Ti at the Σ5 [001] symmetric tilt grain boundary with (210) boundary plane in fcc Al, Al-site substitution, solute areal density 1.12 nm⁻² by r²SCAN → min. Ti-Al interatomic distance, d_min 2.74 Å, expansion normal to the boundary relative to the clean boundary -0.06 Å